GaZnAu2Ba (I-4m2) | vdW-DF-cx | formation energy: -0.53 eV per atom
Ba2ZrTiO6 (Fm-3m) | r2SCAN+D3(BJ)-ATM | lowest optical phonon at the zone centre (negative if imaginary): 122.0 cm⁻¹ | mean electronic relative permittivity: 5.124 | long-wavelength refractive index (mean over directions): 2.264 | birefringence (extraordinary less ordinary index): 0.000
RuNbSi (P-6m2), on the lattice of NbRuGe | WC | density of states within about 0.2 eV of the Fermi level: 0.554 states/eV per atom | mean Fermi velocity: 5.199 10⁵ m/s
PbIn2HgCl4 (C2/m) | PBE0+SOC | volume: 31.9 Å³ per atom
CuMgKS2 (P2/c), at 3 GPa | r2SCAN (remark: without LO-TO splitting) | highest zone-center phonon: 428 cm⁻¹
GaIn3Sc4Sr4 (I4mm) | PET-OMat-S (machine-learned potential) (remark: without LO-TO splitting) | highest zone-center phonon: 212 cm⁻¹
AuCuBa2O4 (C2/m) | SCAN+rVV10 | calculated smallest direct gap: 1.379 eV
AlIrTiMg (F-43m) | HSE06 | calculated smallest direct gap: 1.845 eV
SnZn2SiO6 (R3) | SevenNet-0+D3(BJ) (machine-learned potential) | formation energy: -1.90 eV per atom
ZnNaTeH (R-3m) | PBEsol | formation energy: -0.42 eV per atom
Ti3CN2 (P-3m1) | PET-OMAD-S (machine-learned potential) (remark: without LO-TO splitting) | highest zone-center phonon: 676 cm⁻¹
YCdRbBr5Cl (P1) | PBEsol | formation energy: -1.71 eV per atom
ZrPbTe (P4/nmm) | MS0 | formation energy: -0.60 eV per atom
LiICl2 (P63/mmc) | r2SCAN | electron effective mass: 0.55 electron masses
Al5In2N4As3 (R3m) | LDA | formation energy: -0.77 eV per atom
PtHfS2Se2 (Cm), on the lattice of TiPtS2Se2 | HSE03 | calculated smallest direct gap: 1.340 eV
ZnHg3Te4 (I-42m) | HSE06 | calculated band gap: 0.41 eV
Cd3Ir2Fe (P4/mmm) | PBEsol (remark: not the ground state) | elastic constant C13: 155.9 GPa | elastic constant C33: 196.2 GPa | elastic constant C44: 101.9 GPa | largest spin moment on one atom: 2.753 μB | Poisson's ratio (Hill average): 0.378
AlGaMgSeSTe2 (P1), +1% biaxial strain in the (010) plane | r2SCAN+D4 | mean electronic relative permittivity: 5.997 | long-wavelength refractive index (mean over directions): 2.449
manganese metasilicate (R-3), -0.8% biaxial strain in the (0001) plane | PBEsol | lowest optical phonon at the zone centre (negative if imaginary): 173.2 cm⁻¹
AlPtZr (P-62m) | r2SCAN (remark: doubtful: it relaxed to a cell whose proportions differ from the given one's by over 8%; without LO-TO splitting) | highest zone-center phonon: 338 cm⁻¹
GeSi9C2 (Pmm2), +2.4% uniaxial strain along [100] | r2SCAN | density of states within about 0.4 eV of the Fermi level: 0.038 states/eV per atom | energy relative to the unstrained cell: 5.462 meV/atom | uniaxial stress, positive in tension: 4.475 GPa
silver, +0.8% uniaxial strain along [111] | SCC-DFTB (tight binding) | density of states within about 0.2 eV of the Fermi level: 0.338 states/eV per atom | mean Fermi velocity: 11.66 10⁵ m/s | energy relative to the unstrained cell: 0.292 meV/atom | uniaxial stress, positive in tension: 0.689 GPa
Al4InN5 (R3m) | PBEsol (remark: doubtful: the k-mesh, or the interpolation on it, may be too coarse) | lattice thermal conductivity along the c axis at 300 K: 23.48 W/(m K)